compound, symmetry, method, theoretical band gap in the semiconducting spin channel [eV]
Tl3Np2VS6, C2/m, r2SCAN, 1.91
Sr2LaPtO6, Fm-3m, r2SCAN, 3.29
Na3Zn2PtO6, C2/m, r2SCAN, 3.00
Rb3ZnF7, P4/mbm, r2SCAN, 7.43
CuMgRhO4, Imma, r2SCAN+U, 1.68
SrNiPu2N4, Cmcm, r2SCAN, 1.71
CuPdZr2F11, C2/m, r2SCAN, 3.17
Ba2YbWO6, P-1, r2SCAN+U, 1.84
Li6Ce4F19, I23, r2SCAN+U, 5.39
Mn15SnO24, R-3, r2SCAN+U, 4.47
Na2CeTiS4, P2/m, r2SCAN, 2.21
Ni3FeSn2(PO4)6, R3, r2SCAN+U, 2.64
Li3CrU3S8, R-3m, r2SCAN, 2.73
KPu2F8, C2/m, r2SCAN+U, 6.07
HfCrZn4, F-43m, r2SCAN, 0.37
PaHSI, R3m, r2SCAN+rVV10, 3.00
LaCr3Ti4O12, Im-3, r2SCAN+U, 3.58
Tl2AgMnBr6, C2/m, r2SCAN+U+rVV10, 3.36
Mn3TeS8, R-3m, r2SCAN+rVV10, 0.76
Na2CdRh2O6, C2/m, r2SCAN, 2.03
NpCm2O6, P-3m1, r2SCAN+U, 3.12
YAgUS4, Imma, r2SCAN+rVV10, 2.17
PuICl, C2/m, r2SCAN+rVV10, 3.66
Sr4CrRe2O12, R-3m, r2SCAN+U, 1.80
Ag2Ni2RhO6, C2/m, r2SCAN+U, 1.97
Ca3RuO6, R-3, r2SCAN, 1.61
YAm2O6, Immm, r2SCAN, 3.68
NpAm(PO4)2, P-1, r2SCAN, 5.53
Li2RhNpO6, P21/c, r2SCAN, 1.53
Tl2AgSn3S8, R3m, r2SCAN+rVV10, 0.72
(O2)PtF6, R-3, r2SCAN+rVV10, 2.11
LiPdF6, R-3, r2SCAN, 2.81